Simulation summary

Formula; Space group; Case; Functional; Remark; Result
a-In-Ga-O (cation ratio In:Ga = 3:1); -; "In atom (bonded to 5 O; 3.47 Å from the defect) at an O vacancy (charge +2; the missing O was bonded to 4 In; nearest metals In at 2.5 Å, In at 2.6 Å, In at 2.7 Å, In at 2.8 Å and Ga at 2.9 Å)"; r2SCAN meta-GGA; "not checked against measurements; a learned potential made the glass; without the cell's charged background, about 0.2 eV higher per unit of positive charge; with the core hole its sign may differ"; "initial-state In 1s binding energy relative to the average for indium in the defect-free film -0.33 eV; In 1s binding energy shift in the initial-state approximation, relative to the same atom without the defect 0.04 eV"
4H-SiC; P63mc; Be on Si's site next to F on C's site, 4H polytype, charge 0, spin 1/2, on the hexagonal site of Si and the quasi-cubic site of C, about C1 symmetry, nucleus: Si with 3 C at 1.85 to 1.86 Å, with the most spin; DD-PBE0 on HSE06 geometries; "this charge is never the stable one; the isotropic part lacks core polarization"; "²⁹Si Fermi contact term -282 MHz; b(²⁹Si) (A∥ = a + 2b) -59.5 MHz"
borosilicate glass with four B to 15 Si (modelled as Si30B8O72); -; reaction Si-O + HCl → Si-Cl + H-O of one molecule with one Si-O bond, at one 1.62 Å bond picked as typical, with the attacked Si bonded to 4 O, and the leaving O to 2 Si at an angle of 151° to the bond; PBE0-D3(BJ) on r2SCAN+rVV10 geometries; the glass is a bond-switching model; "calculated zone-center band gap of the bare supercell before adding the molecule 8.25 eV; calculated cell bandgap at the Γ point with the molecule adjacent, prior to reaction 8.15 eV; calculated Γ-point band gap of the cell at the transition state 7.25 eV; calculated cell bandgap at the Γ point after the reaction 7.83 eV"
hexagonal La2O3(0001) + 5.8 HCl/nm² (adsorbed on the bare surface); -; removal of one surface atom as LaCl3(g), simulation cell with a 1.20 nm² cross-section parallel to the surface; HSE06//r2SCAN+rVV10; "not checked against measurements; a rebuilt layer, which a real surface needn't reach; an upper bound"; energy of removal at the most favourable site found, using surface ligands where any are needed 4.59 eV
gas-phase dissociative ionization e⁻ + IrCp(CO)(thf) → IrCp(thf) + CO⁺ + 2 e⁻; -; thf: tetrahydrofuran; ωB97M-V//ωB97X-D3(BJ); "not checked against measurements; a ground state's spin is unsure"; thermochemical onset at 0 K 16.91 eV
amorphous In-Ga oxide (In:Ga = 1:2); -; "O atom (bonded to 1 In and 2 Ga; 2.44 Å from the defect) at interstitial H (charge -1; as a hydroxyl; nearest metals Ga at 2.3 Å, Ga at 2.5 Å, In at 2.5 Å, Ga at 2.9 Å and In at 3.0 Å)"; r2SCAN meta-GGA; "not checked against measurements; a learned potential made the glass; metals trap two of the electrons, and in HSE06 such forms are almost never as stable as charge +1; includes a lasting rearrangement of the glass; without the cell's charged background, about 0.2 eV higher per unit of positive charge; with the core hole its sign may differ"; "initial-state O 1s binding energy relative to the average for oxygen in the defect-free film -0.61 eV; O 1s binding energy shift in the initial-state approximation, relative to the same atom without the defect -0.12 eV"
amorphous In-Ga-Zn oxide (In:Ga:Zn = 2:1:3); -; "O atom (bonded to 4 In; 3.02 Å from the defect) at interstitial H (charge -1; as a hydroxyl; nearest metals Zn at 2.5 Å, Zn at 2.6 Å, Zn at 2.6 Å, Ga at 2.7 Å and In at 2.7 Å)"; LAK on r2SCAN geometries; "such values missed their lab check; a learned potential made the glass; it may ionize in a larger cell; metals trap two of the electrons, and in HSE06 such forms are almost never as stable as charge +1; the sign means little, as η is near 1"; ¹⁷O C_Q -1.70 MHz
(110) facet of CuBr; -; reaction Cu* + Br* + Hacac(g) → Cu(acac)* + HBr(g) at a top Cu atom (originally bonded to 3 Br), simulation cell with a 1.78 nm² cross-section parallel to the surface; r2SCAN+rVV10; "not checked against measurements; the whole slab distorted, so it may not be the real surface"; reaction energy of the ligand's uptake 0.88 eV
polar orthorhombic hafnium oxide; Pca2_1, no. 29; La_Hf–H_i, charge -1, spin 1/2, about C1 symmetry, nucleus: O with 4 Hf at 2.10 to 2.29 Å and 1 H at 2.22 Å, 2.22 Å from the atom with the most spin; DD-PBE0 on HSE06 geometries; "this charge is never the stable one; the electron may be partly the host's own"; "a_iso(¹⁷O) -32.0 MHz; electron–nuclear dipolar coupling constant T for ¹⁷O (A∥ = A_iso + 2T) -7.79 MHz; electric quadrupole interaction constant eQV_zz/h of O-17 -1.37 MHz; site spin magnetisation (Voronoi-cell integration) 0.047 electrons"
diamond-cubic germanium; -; N_Ge–Vac_Ge, at the measured lattice, charge 0, spin 1/2, about Cs symmetry, nucleus: Ge with 3 Ge at 2.45 to 2.47 Å, with the most spin; PBEsol on HSE06 geometries; "probably depends on the cell's size; sensitive to the k-mesh"; site spin magnetisation (Voronoi-cell integration) 0.218 electrons
α-Al2O3; R-3c; Ge on Al's site next to Ge on Al's site, charge +1, spin 1/2, about C3 symmetry, nucleus: Ge with 3 O at 1.89 Å, part of the defect and with the most spin; HSE06 hybrid DFT; "this charge is never the stable one; the isotropic part lacks core polarization"; "germanium-73 hyperfine tensor eigenvalue closest to zero -1556 MHz; principal HFCC A(⁷³Ge), intermediate in magnitude -1556 MHz; ⁷³Ge principal hyperfine coupling constant (largest in magnitude) -1568 MHz"
Ca-alloyed RP Sr3Ti2O7 (2 Sr → Ca per 2 f.u.); -; lowest arrangement found, stress-free, space group Cc, the ideal Ruddlesden-Popper cell's axes a ≤ b; r2SCAN+rVV10; "this method missed its lab check; the cell is polar, so this may be a frozen ferroelectric's response"; "relative contribution of the soft mode to the lattice dielectric constant along a 0.18; b-axis soft-mode contribution normalized to the b-axis ionic dielectric constant 0.18"
Al2Sc; Fd-3m, no. 227; O_i–Vac_Al; PBEsol + defect scattering theory; not checked against measurements; Δρ0/c in the dilute limit 35.2 μΩ cm per at.%
gaseous MnCp(CO)(SMe2); -; name: carbonyl(cyclopentadienyl)(dimethyl sulfide)manganese; ωB97M-V//ωB97X-D3(BJ); "a ground state's spin is unsure; spin-contaminated"; "proportion of Mn 3d character in the extra electron's orbital at the fragmented anion geometry 38 %; proportion of C 2p character in the extra electron's orbital at the fragmented anion geometry 36 %; proportion of O 2p character in the extra electron's orbital at the fragmented anion geometry 20 %; excess-electron orbital weight outside the occupied shells of the isolated atoms (dissociated anion) 6 %; rms radius of the added electron's orbital after fragmentation of the anion 1.7 Å"
gaseous Mo(NtBu)2(NH2); -; name: amidobis(tert-butylimido)molybdenum; G0W0@ωB97X-D3(BJ)//ωB97X-D3(BJ); not checked against measurements; "binding energy of the occupied level numbered 7 from the HOMO, degenerate sets counted once 11.8 eV; binding energy of the occupied level numbered 8 from the HOMO, degenerate sets counted once 12.1 eV; binding energy of the occupied level numbered 9 from the HOMO, degenerate sets counted once 12.4 eV; binding energy of the occupied level numbered 10 from the HOMO, degenerate sets counted once 12.7 eV; binding energy of the occupied level numbered 11 from the HOMO, degenerate sets counted once 13.0 eV; binding energy of the occupied level numbered 12 from the HOMO, degenerate sets counted once 13.6 eV"
CoSi2; Fm-3m; Nb on Si's site; r2SCAN meta-GGA; not checked against measurements; Nb impurity formation energy, referenced to bulk Nb and bulk Si 0.58 eV
wurtzite ZnO; P63mc; Cu on Zn's site next to interstitial Li, charge +1, spin 1/2, about C1 symmetry, nucleus: O with 1 Cu at 1.89 Å and 3 Zn at 1.98 to 2.04 Å, 1.89 Å from the atom with the most spin; r2SCAN on HSE06 geometries; -; "electric quadrupole interaction constant eQV_zz/h of O-17 -1.81 MHz; site spin magnetisation (Voronoi-cell integration) 0.097 electrons"
isolated O2 molecule on unsupported graphene perforated by a one-ring, six-atom pore; -; -; rev-vdW-DF2 on r2SCAN+rVV10 geometries; "r2SCAN+rVV10 missed its lab check on the few such cases measured; one such state, which may not be the lowest"; energy of the dissociated, chemisorbed fragments relative to the free molecule -9.82 eV
C-type yttrium oxide; -; Si_Y center, 6-fold O-coordinated Y site, mean distance 2.28 Å, total magnetic moment 1 μB for q = 0 and 0 μB for q = -1, metastable configuration for q = -1; r2SCAN meta-GGA; "one charge is never the lowest (negative U); one charge would lose its carrier to a band; the host itself traps this carrier about as well; this method missed its lab check"; "(0/−) CTL above the VBM 4.84 eV; (0/−) CTL below the CBM -0.17 eV"
CoAl(001)/PbTiO3(001)/CoAl(001) capacitor (P4mm film, Co-terminated electrodes) under short-circuit boundary conditions; -; film of 16 cation layers, bottom termination TiO2, top termination PbO, CsCl-structure CoAl electrodes matched to the film lattice, ideal abrupt interfaces, single-domain, P directed away from the bottom interface, planes numbered from the bottom interface; r2SCAN+rVV10; not checked against measurements; "layer-projected DOS at the Fermi energy, cation layer 7 1e-05 per eV per cation; layer-projected DOS at the Fermi energy, cation layer 8 1e-05 per eV per cation; layer-projected DOS at the Fermi energy, cation layer 9 2.2e-05 per eV per cation; layer-projected DOS at the Fermi energy, cation layer 10 0.00011 per eV per cation; layer-projected DOS at the Fermi energy, cation layer 11 0.0011 per eV per cation; layer-projected DOS at the Fermi energy, cation layer 12 0.0011 per eV per cation"
Al4Sb3As; P-43m, no. 215; Sr_Al center, atomically ordered alloy; r2SCAN+rVV10 with HSE06 band edges; this method missed its lab check on levels; "no-phonon line energy for electron trapping by the defect in charge state 0 0.87 eV; lattice reorganization energy λ (e⁻ capture, initial q = 0) 0.19 eV; ⟨ħω⟩ (e⁻ capture, initial q = 0) 20 meV; classical barrier for electron capture by multiphonon emission at a center of charge 0 0.58 eV; emission FWHM at 300 K for electron capture in charge state 0 0.24 eV"
SiMe3Cl adsorbed on α-cristobalite SiO2(101) with 4.9 OCH3 per nm²; -; associative (non-dissociative) adsorption at 0.61 nm⁻²; r2SCAN+rVV10; distant slab atoms move, so it may depend on the cell's size; "net QTAIM charge of the adsorbate 0.01 e; vacuum-level change caused by the adsorbate 0.27 eV"
oxygen vacancy near the interface of (0001)-oriented Al0.25Ga0.75N with Al2O3; -; 4.7 Å into the amorphous Al2O3 from interface 2, the N face, (000-1), of Al0.25Ga0.75N against Al2O3, total charge +1, reaction: H in the O vacancy → the vacancy + H on a nearby anion; HSE06 hybrid DFT; "one path at one site in one model; not checked against measurements"; "forward energy barrier 3.12 eV; reverse activation energy 0.35 eV; ΔE_rxn 2.77 eV"
CH3OH* → CH2OH* + H* on Mo(110) precovered with 2.9 (CH3)3CN/nm²; -; 1.75 nm² of surface per periodic cell; r2SCAN+rVV10//rev-vdW-DF2; the same calculation in rev-vdW-DF2 missed its lab check on clean surfaces' barriers; "reaction barrier measured from the adsorbed reactant 0.86 eV; reverse activation barrier from the separately adsorbed products 1.72 eV; transition-state energy referenced to the vapor-phase reactant 0.29 eV"
hydroxyl-bearing (111) face of In2O3 (bixbyite structure) with 3.4 OH per nm² in bridging sites; -; "band of the antisymmetric Hf-Cl stretch of Cl bonded to Hf (mixed with the antisymmetric In-O stretch of OH bonded to three In; the lower in wavenumber of 2 such; one mode per cell) at the reacting site after the step O-H* + HfCl4 → O-HfCl3* + HCl, cell covering 1.8 square nanometres"; rev-vdW-DF2; "not checked against measurements; noisy force constants; the product may have lower forms; less sure, as it couples to atoms that were held"; infrared intensity I⊥ (per cell, field perpendicular to the surface plane) 1.0 km/mol
polar o-phase (Pca21) ZrO2 (111) layer between two grounded Ag (111) contacts; -; single-domain slab with 6 cation planes, fcc silver strained to fit it, atomically abrupt interfaces, polarization measured from the cubic fluorite structure; r2SCAN+rVV10; "not checked against measurements; the electrode is strained by up to 6.2%"; ratio of the out-of-plane polarization in the middle of the film to that of the bulk 82 %
Ti_2 on clean C54 TiSi2(001); -; best structure found, including reacted configurations; DFT (PBEsol); "the same calculation in r2SCAN+rVV10 missed its lab check; may include a change of the surface itself; it reacts with the surface, and a lower structure may well be missing; the thin slab distorts; the surface is metastable, as it has a lower form"; "binding energy per atom relative to isolated adatoms (positive = bound) -1.09 eV; ΔE per atom relative to bulk metal -0.48 eV; average binding energy per atom of the supported cluster, free-atom reference (positive = bound) 6.31 eV"
hydrogen loss from adsorbed SiH3CH3 (SiH3CH3* → SiH2CH3* + H*) on the Ni/Si-terminated NiSi(010) slab with bulk axes b < a < c; -; -; harmonic transition-state theory on r2SCAN+rVV10//rev-vdW-DF2; "the same calculation in rev-vdW-DF2 missed its lab check on barriers; a bond is so stretched that an adsorbate may be little more than its pieces; the barrier may be too low, as DFT didn't follow the whole path"; log10 of the reverse rate constant in s⁻¹ at 300 °C, per site at unit coverages 3.3
amorphous In-Ga-Zn-O (In:Ga:Zn = 1:1:2); -; O atom (neighbours Ga at 1.84 Å (which has 4 O), Ga at 1.88 Å (4 O), Zn at 1.95 Å (4 O)), non-defective cell, melt-quench realization 7, spectrum broadened by 1 eV, photon energies calibrated using the experimental ZnO peak; r2SCAN with a full core hole; "such values missed their lab check; a learned potential made the glass"; "E_onset (O K-edge, σ = 0.25 Mb) 532.46 eV; O K-edge XAS intensity-weighted average energy (IWAE, 528–548 eV) 538.74 eV; O K-edge XAS peak position (1st of 3 peaks) 534.6 eV; E_peak (O K-edge XAS, 2nd of 3 peaks) 537.6 eV; O K-edge photoabsorption peak location (no. 3 of 3) 540.9 eV"
amorphous In-Ga-Zn oxide (In:Ga:Zn = 3:2:1); -; "Ga atom (bonded to 6 O; 3.04 Å from the defect) at interstitial H (charge +1; as a hydroxyl; nearest metals In at 2.4 Å, In at 2.6 Å, Ga at 3.0 Å, In at 3.1 Å and In at 3.3 Å)"; HSE06 on r2SCAN geometries; "such values missed their lab check; a learned potential made the glass"; ⁷¹Ga quadrupolar coupling constant C_Q -17.7 MHz
monoclinic gallium oxide; -; vanadium replacing gallium, charge 0, spin 1, on the Ga site with 6 O at a mean 2.00 Å, about Cs symmetry, nucleus: Ga with 4 O at 1.83 to 1.86 Å, 3.33 Å from the atom with the most spin, mean of 2 alike; r2SCAN on HSE06 geometries; -; "nuclear quadrupole coupling constant (NQCC) of gallium-69 14.5 MHz; site spin magnetisation (Voronoi-cell integration) 0.004 electrons"
amorphous In-Ga-Zn-O (In:Ga:Zn = 2:1:1); -; O atom (neighbours Zn at 2.06 Å (which has 4 O), In at 2.16 Å (5 O), In at 2.20 Å (6 O), In at 2.22 Å (6 O)), non-defective cell, melt-quench realization 7, spectrum broadened by 1 eV, photon energies calibrated using the experimental ZnO peak; r2SCAN with a full core hole; "such values missed their lab check; a learned potential made the glass"; "E_onset (O K-edge, σ = 0.25 Mb) 531.34 eV; O K-edge XAS intensity-weighted average energy (IWAE, 528–548 eV) 538.15 eV; O K-edge XAS peak position (1st of 3 peaks) 533.7 eV; E_peak (O K-edge XAS, 2nd of 3 peaks) 535.6 eV; O K-edge photoabsorption peak location (no. 3 of 3) 539.0 eV"